At the DFT-HSE06 level, interstitial H in amorphous In2O3 (180-atom sample no. 2, Fermi level at the conduction band minimum, against ½H2) (remark: a learned potential made the glass; not checked against measurements; includes a lasting rearrangement of the glass) shows a minimum formation energy across sites in the -1 charge state (O–H configuration with two electrons trapped nearby) of 0.61 eV.
According to HSE06 (relaxed in HSE06), interstitial H in a-InGaZnO₄ cooled at a rate of 3 K ps⁻¹ (sample average, E_F set to the CBM, μ = ½E(H₂)) (remark: a learned potential made the glass; not checked against measurements) has a formation energy at the most stable site in charge state +1 of -0.92 eV and a formation energy at the most stable site in charge state -1 (hydride only at charge -1) of 0.77 eV.
According to HISS, an O vacancy in amorphous In-Zn oxide (In:Zn = 1:3) (153-atom sample no. 5, Fermi level at the conduction band minimum, against ½O2) (remark: a learned potential made the glass; not checked against measurements) has a formation energy at the most stable site in charge state +2 of 3.16 eV and a formation energy at the most stable site in charge state 0 of 2.47 eV.
According to HISS, oxygen vacancy in amorphous Ga–Zn–O (Ga:Zn = 1:2) (sample average, E_F set to the CBM, μ = ½E(O₂)) (remark: a learned potential made the glass; not checked against measurements) has a formation energy at the most stable site in charge state +2 of 4.03 eV and a formation energy at the most stable site in charge state 0 of 3.20 eV.
According to HSE06 (relaxed in HSE06), oxygen vacancy in amorphous In–Zn–O (In:Zn = 1:1) (Δμ = 0 relative to ½O₂, E_F = CBM, sample 2 with 162 atoms) (remark: a learned potential made the glass; not checked against measurements) has a formation energy at the most stable site in charge state +2 of 1.61 eV and a formation energy at the most stable site in charge state 0 of 2.01 eV.
According to HSE06 (relaxed in HSE06), V_O in amorphous In-Ga-Zn-O (In:Ga:Zn = 4:1:1 at. ratio) (Δμ = 0 relative to ½O₂, E_F = CBM, sample 7 with 174 atoms) (remark: a learned potential made the glass; not checked against measurements) has a formation energy at the most stable site in charge state +2 of 1.81 eV.
According to HISS, H at an interstitial site in amorphous In-Ga-Zn oxide (In:Ga:Zn = 5:1:6 at. ratio) (Δμ = 0 relative to ½H₂, E_F = CBM, sample 7 with 162 atoms) (remark: a learned potential made the glass; not checked against measurements) has a formation energy at the most stable site in charge state +1 of -0.90 eV and a formation energy at the most stable site in charge state -1 (hydride only at charge -1) of 0.37 eV.
According to HSE06 (relaxed in HSE06), hydrogen interstitial (H_i) in amorphous Ga-Zn oxide with Ga:Zn = 1:5 (Δμ = 0 relative to ½H₂, E_F = CBM, sample 5 with 150 atoms) (remark: a learned potential made the glass; not checked against measurements) has a formation energy at the most stable site in charge state +1 of -0.80 eV and a formation energy at the most stable site in charge state -1 (hydride only at charge -1) of 0.50 eV.
According to DFT-r2SCAN, V_O in amorphous In-Ga-Zn-O (In:Ga:Zn = 1:3:6 at. ratio) (Δμ = 0 relative to ½O₂, E_F = CBM, sample 7 with 154 atoms) (remark: a learned potential made the glass; not checked against measurements) has a formation energy at the most stable site in charge state +2 of 2.44 eV and a formation energy at the most stable site in charge state 0 of 2.57 eV.
At the DFT-HSE06 level, hydrogen interstitial (H_i) in amorphous Ga-Zn oxide with Ga:Zn = 5:1 (Δμ = 0 relative to ½H₂, E_F = CBM, sample 7 with 174 atoms) (remark: a learned potential made the glass; not checked against measurements; includes a lasting rearrangement of the glass) shows a minimum formation energy across sites in the -1 charge state (O–H configuration with two electrons trapped nearby) of 0.08 eV.
At the HSE06 (relaxed in HSE06) level, interstitial H in amorphous In-Ga-Zn oxide (In:Ga:Zn = 2:1:2) (161-atom sample no. 4, Fermi level at the conduction band minimum, against ½H2) (remark: a learned potential made the glass; not checked against measurements; corrected for the glass's own relaxation) shows a formation energy at the most stable site in charge state +1 of -1.41 eV.
According to DFT-r2SCAN, H at an interstitial site in amorphous In-Ga-Zn oxide (In:Ga:Zn = 2:3:1 at. ratio) (Δμ = 0 relative to ½H₂, E_F = CBM, sample 3 with 174 atoms) (remark: a learned potential made the glass; not checked against measurements; the trap may ionise in a larger cell) has a minimum formation energy across sites in the -1 charge state (O–H configuration with two electrons trapped nearby) of 0.17 eV.
According to HSE06 (relaxed in HSE06), hydrogen interstitial (H_i) in amorphous Ga-Zn oxide with Ga:Zn = 2:1 (Δμ = 0 relative to ½H₂, E_F = CBM, sample 5 with 168 atoms) (remark: a learned potential made the glass; not checked against measurements) has a formation energy at the most stable site in charge state +1 of -0.12 eV and a formation energy at the most stable site in charge state -1 (hydride only at charge -1) of -0.70 eV.
At the DFT-HSE06 level, hydrogen interstitial (H_i) in amorphous In-Ga oxide with In:Ga = 1:1 (Δμ = 0 relative to ½H₂, E_F = CBM, sample 5 with 180 atoms) (remark: a learned potential made the glass; not checked against measurements; includes a lasting rearrangement of the glass) shows a minimum formation energy across sites in the -1 charge state (O–H configuration with two electrons trapped nearby) of 0.20 eV.
According to DFT-HSE06, H at an interstitial site in amorphous In-Ga-Zn oxide (In:Ga:Zn = 5:1:3 at. ratio) (Δμ = 0 relative to ½H₂, E_F = CBM, sample 4 with 168 atoms) (remark: a learned potential made the glass; not checked against measurements) has a formation energy at the most stable site in charge state +1 of -1.33 eV and a formation energy at the most stable site in charge state -1 (hydride only at charge -1) of 0.99 eV.
At the DFT-r2SCAN level, H at an interstitial site in amorphous In-Ga-Zn oxide (In:Ga:Zn = 2:2:1 at. ratio) (Δμ = 0 relative to ½H₂, E_F = CBM, sample 6 with 168 atoms) (remark: a learned potential made the glass; not checked against measurements) shows a formation energy at the most stable site in charge state +1 of -1.31 eV and a formation energy at the most stable site in charge state -1 (hydride only at charge -1) of 0.61 eV.